Ge7Si5 [Cm, No. 8]
functional: LDA
E_form: 0.03 eV atom⁻¹

ordered Ta0.25Nb0.75N [C2, No. 5]
functional: PBE
remark: doubtful
me*: 0.54 m_0

GaP [R-3m, No. 166], neutral interstitial hydrogen, 28-atom host supercell
functional: PBE
displacement d_max of the most displaced host atom: 0.430 Å

rock-salt AlAs [Fm-3m]
functional: LAK
DOS near EF (about ±0.4 eV): 0.331 states/eV per atom